Simulation summary

| Compound | Case | Functional | Remark | Result |
|---|---|---|---|---|
| first intermediate in the aqueous cleavage of the Si-O bond of Si(CH3)(OH)2-OSiH3 (a cluster model of a low-k organosilicate) by HF with H3O⁺ | 3 further explicit waters, etchant at 1 mol/L, its parts already together, associative path; at this point: adduct | ωB97M-V/SMD//B3LYP-D4 | - | Wiberg bond order (WBO) of the silicon–oxygen bond to the leaving group 0.70; charge of the central Si in Knizia's intrinsic atomic orbital scheme 1.83 e; IAO partial charge of the leaving oxygen atom -1.02 e; Wiberg bond index of the newly formed Si–F bond 0.51 |
| the first transition state in the aqueous cleavage of the Si-O bond of Si(OSiH3)2F-OSiH3 (a cluster model of SiO2) by water (helped by ethylenediamine) | 3 further explicit waters, etchant at 1 mol/L, associative path; at this point: Si-O forms and H transfer | ωB97M-V/SMD//B3LYP-D4 | - | Wiberg bond order (WBO) of the silicon–oxygen bond to the leaving group 0.75; charge of the central Si in Knizia's intrinsic atomic orbital scheme 1.95 e; IAO partial charge of the leaving oxygen atom -1.01 e; bond order (Wiberg) of the nascent Si–O bond 0.17 |
| the second transition state in the aqueous cleavage of the Si-O bond of Si(OH)3-OC2H5 (a cluster model of deposited SiO2) by F⁻ | 3 further explicit waters, etchant at 1 mol/L, associative path; at this point: Si-O breaks and 2 H transfers | ωB97M-V/SMD//B3LYP-D4 | - | Wiberg bond order (WBO) of the silicon–oxygen bond to the leaving group 0.25; charge of the central Si in Knizia's intrinsic atomic orbital scheme 1.93 e; IAO partial charge of the leaving oxygen atom -0.63 e |
| intermediate in the aqueous cleavage of the Si-O bond of Si(OCH3)2(CH=CH2)-OCH3 by acid hydrolysis with H3O⁺ | 3 further explicit waters, etchant at 1 mol/L, associative path; at this point: adduct | ωB97M-V/SMD//B3LYP-D4 | - | Wiberg bond order (WBO) of the silicon–oxygen bond to the leaving group 0.28; charge of the central Si in Knizia's intrinsic atomic orbital scheme 1.75 e; IAO partial charge of the leaving oxygen atom -0.55 e |
| the first transition state in the aqueous cleavage of the Si-O bond of Si(OH)3-OSi(OH)3 (a cluster model of SiO2) by HCl | 3 further explicit waters, etchant at 1 mol/L, its parts already together, associative path; at this point: Si-Cl forms and 2 H transfers | ωB97M-V/SMD//B3LYP-D4 | - | Wiberg bond order (WBO) of the silicon–oxygen bond to the leaving group 0.46; charge of the central Si in Knizia's intrinsic atomic orbital scheme 1.80 e; IAO partial charge of the leaving oxygen atom -0.89 e; bond order (Wiberg) of the nascent Si–Cl bond 0.48 |
| first transition state in the aqueous cleavage of the Si-O bond of Si(OSiH3)(OH)2-OSiH3 (a cluster model of SiO2) by HF2⁻ with NH4⁺ | 3 further explicit waters, etchant at 1 mol/L, its parts already together, associative path; at this point: Si-F forms | ωB97M-V/SMD//B3LYP-D4 | - | Wiberg bond order (WBO) of the silicon–oxygen bond to the leaving group 0.72; charge of the central Si in Knizia's intrinsic atomic orbital scheme 1.91 e; IAO partial charge of the leaving oxygen atom -1.01 e; bond order (Wiberg) of the nascent Si–F bond 0.18 |
| third transition state in the aqueous cleavage of the Si-O bond of Si(NH2)2(OH)-OSiH3 (a cluster model of silicon oxynitride) by water | 3 further explicit waters, in pure water, associative path; at this point: Si-O forms and H transfer | ωB97M-V/SMD//B3LYP-D4 | - | Wiberg bond order (WBO) of the silicon–oxygen bond to the leaving group 0.64; charge of the central Si in Knizia's intrinsic atomic orbital scheme 1.81 e; IAO partial charge of the leaving oxygen atom -1.03 e; bond order (Wiberg) of the nascent Si–O bond 0.18 |
| the third transition state in the aqueous cleavage of the Si-O bond of SiF3-OSi(OSiH3)3 (a cluster model of SiO2) by HF with H3O⁺ | 3 further explicit waters, etchant at 1 mol/L, its parts already together, associative path; at this point: H transfer | ωB97M-V/SMD//B3LYP-D4 | - | Wiberg bond order (WBO) of the silicon–oxygen bond to the leaving group 0.46; charge of the central Si in Knizia's intrinsic atomic orbital scheme 2.00 e; IAO partial charge of the leaving oxygen atom -0.90 e |
| second transition state in the aqueous cleavage of the Si-O bond of SiF3-OAs(OH)2 (a cluster model of arsenic-doped oxide) by water (helped by H3PO4) | 3 further explicit waters, etchant at 1 mol/L, associative path; at this point: H transfer | ωB97M-V/SMD//B3LYP-D4 | - | Wiberg bond order (WBO) of the silicon–oxygen bond to the leaving group 0.68; charge of the central Si in Knizia's intrinsic atomic orbital scheme 2.00 e; IAO partial charge of the leaving oxygen atom -0.93 e |
| first intermediate in the aqueous cleavage of the Si-O bond of Si(CH2NH2)(OH)2-OSiH3 (a cluster model of a low-k film or a silane's monolayer) by water (helped by H3PO4) | 3 further explicit waters, etchant at 1 mol/L, associative path; at this point: adduct | ωB97M-V/SMD//B3LYP-D4 | - | Wiberg bond order (WBO) of the silicon–oxygen bond to the leaving group 0.61; charge of the central Si in Knizia's intrinsic atomic orbital scheme 1.79 e; IAO partial charge of the leaving oxygen atom -1.03 e |
| the first transition state in the aqueous cleavage of the Si-O bond of SiF3-OSO2OH (a cluster model of SiO2 in sulfuric acid) by water | 3 further explicit waters, in pure water, associative path; at this point: Si-O forms | ωB97M-V/SMD//B3LYP-D4 | - | Wiberg bond order (WBO) of the silicon–oxygen bond to the leaving group 0.76; charge of the central Si in Knizia's intrinsic atomic orbital scheme 2.13 e; IAO partial charge of the leaving oxygen atom -0.97 e |
| the second intermediate in the aqueous cleavage of the Si-O bond of Si(OH)2-O in the ring Si(OH)2O(SiH2O) (a cluster model of strained SiO2) by H3PO4 | 3 further explicit waters, etchant at 1 mol/L, associative path; at this point: adduct | ωB97M-V/SMD//B3LYP-D4 | - | Wiberg bond order (WBO) of the silicon–oxygen bond to the leaving group 0.69; charge of the central Si in Knizia's intrinsic atomic orbital scheme 1.88 e; IAO partial charge of the leaving oxygen atom -1.04 e |
| transition state 1 of the Si(OH)2F-OSiH3 + H2F3⁻ reaction in water (Si–O scission, cluster model of SiO2) | 3 further explicit waters, etchant at 1 mol/L, associative path; at this point: Si-F forms | ωB97M-V/SMD//B3LYP-D4 | - | Wiberg bond order (WBO) of the silicon–oxygen bond to the leaving group 0.72; charge of the central Si in Knizia's intrinsic atomic orbital scheme 1.96 e; IAO partial charge of the leaving oxygen atom -1.02 e; bond order (Wiberg) of the nascent Si–F bond 0.18 |
| first transition state in the aqueous cleavage of the Si-O bond of Si(OH)3-OSi(OH)3 (a cluster model of SiO2) by water (helped by H2PO4⁻) | 3 further explicit waters, etchant at 1 mol/L, associative path; at this point: Si-O forms and H transfer | ωB97M-V/SMD//B3LYP-D4 | - | Wiberg bond order (WBO) of the silicon–oxygen bond to the leaving group 0.64; charge of the central Si in Knizia's intrinsic atomic orbital scheme 1.88 e; IAO partial charge of the leaving oxygen atom -1.03 e; bond order (Wiberg) of the nascent Si–O bond 0.45 |
| second transition state in the aqueous cleavage of the Si-O bond of SiH(OH)2-OSiH3 (a cluster model of hydrogen silsesquioxane) by water | 3 further explicit waters, in pure water, associative path; at this point: Si-O breaks and H transfer | ωB97M-V/SMD//B3LYP-D4 | - | Wiberg bond order (WBO) of the silicon–oxygen bond to the leaving group 0.41; charge of the central Si in Knizia's intrinsic atomic orbital scheme 1.64 e; IAO partial charge of the leaving oxygen atom -0.92 e |
| first transition state in the aqueous cleavage of the Si-O bond of Si(OCH3)2(CH2OC(O)(C(CH3)(=CH2)))-OCH3 by acid hydrolysis with H3O⁺ | 3 further explicit waters, etchant at 1 mol/L, associative path; at this point: Si-O forms and H transfer | ωB97M-V/SMD//B3LYP-D4 | - | Wiberg bond order (WBO) of the silicon–oxygen bond to the leaving group 0.76; charge of the central Si in Knizia's intrinsic atomic orbital scheme 1.76 e; IAO partial charge of the leaving oxygen atom -0.75 e; bond order (Wiberg) of the nascent Si–O bond 0.19 |
| second transition state in the aqueous cleavage of the Si-O bond of Si(OH)3-OCH3 (a cluster model of deposited SiO2) by water | 3 further explicit waters, in pure water, associative path; at this point: 3 H transfers | ωB97M-V/SMD//B3LYP-D4 | - | Wiberg bond order (WBO) of the silicon–oxygen bond to the leaving group 0.55; charge of the central Si in Knizia's intrinsic atomic orbital scheme 1.87 e; IAO partial charge of the leaving oxygen atom -0.74 e |
| the third transition state in the aqueous cleavage of the Si-O bond of SiF3-OSiH3 (a cluster model of SiO2) by water (helped by HF) | 3 further explicit waters, etchant at 1 mol/L, associative path; at this point: 2 H transfers | ωB97M-V/SMD//B3LYP-D4 | - | Wiberg bond order (WBO) of the silicon–oxygen bond to the leaving group 0.46; charge of the central Si in Knizia's intrinsic atomic orbital scheme 2.03 e; IAO partial charge of the leaving oxygen atom -0.90 e |
| intermediate in the aqueous cleavage of the Si-O bond of Si(OCH2CH3)3-OCH2CH3 by acid hydrolysis with H3O⁺ | 3 further explicit waters, etchant at 1 mol/L, associative path; at this point: adduct | ωB97M-V/SMD//B3LYP-D4 | - | Wiberg bond order (WBO) of the silicon–oxygen bond to the leaving group 0.43; charge of the central Si in Knizia's intrinsic atomic orbital scheme 1.86 e; IAO partial charge of the leaving oxygen atom -0.56 e |
| second intermediate in the aqueous cleavage of the Si-O bond of SiF3-OB(OH)3⁻ (a cluster model of borosilicate glass) by F⁻ | 3 further explicit waters, etchant at 1 mol/L, associative path; at this point: adduct | ωB97M-V/SMD//B3LYP-D4 | continuum solvation is poor at so high a charge | Wiberg bond order (WBO) of the silicon–oxygen bond to the leaving group 0.61; charge of the central Si in Knizia's intrinsic atomic orbital scheme 1.96 e; IAO partial charge of the leaving oxygen atom -0.91 e |
| fourth transition state in the aqueous cleavage of the Si-O bond of SiF3-OSi(OH)3 (a cluster model of SiO2) by F⁻ | 3 further explicit waters, etchant at 1 mol/L, associative path; at this point: Si-O breaks | ωB97M-V/SMD//B3LYP-D4 | - | Wiberg bond order (WBO) of the silicon–oxygen bond to the leaving group 0.12; charge of the central Si in Knizia's intrinsic atomic orbital scheme 2.02 e; IAO partial charge of the leaving oxygen atom -0.90 e |
| the second intermediate in the aqueous cleavage of the Si-O bond of SiF3-OSiH3 (a cluster model of SiO2) by water (helped by H3PO4) | 3 further explicit waters, etchant at 1 mol/L, associative path; at this point: adduct | ωB97M-V/SMD//B3LYP-D4 | - | Wiberg bond order (WBO) of the silicon–oxygen bond to the leaving group 0.63; charge of the central Si in Knizia's intrinsic atomic orbital scheme 2.00 e; IAO partial charge of the leaving oxygen atom -0.99 e |
| the fourth intermediate in the aqueous cleavage of the Si-O bond of Si(OSiH3)2(OCH3)-OSiH3 (a cluster model of SiO2) by water | 3 further explicit waters, in pure water, associative path; at this point: adduct | ωB97M-V/SMD//B3LYP-D4 | - | Wiberg bond order (WBO) of the silicon–oxygen bond to the leaving group 0.34; charge of the central Si in Knizia's intrinsic atomic orbital scheme 1.86 e; IAO partial charge of the leaving oxygen atom -0.84 e |
| second intermediate in the aqueous cleavage of the Si-O bond of Si(OH)3-OSiH3 (a cluster model of SiO2) by water | 3 further explicit waters, in pure water, associative path; at this point: adduct | ωB97M-V/SMD//B3LYP-D4 | - | Wiberg bond order (WBO) of the silicon–oxygen bond to the leaving group 0.56; charge of the central Si in Knizia's intrinsic atomic orbital scheme 1.86 e; IAO partial charge of the leaving oxygen atom -1.04 e |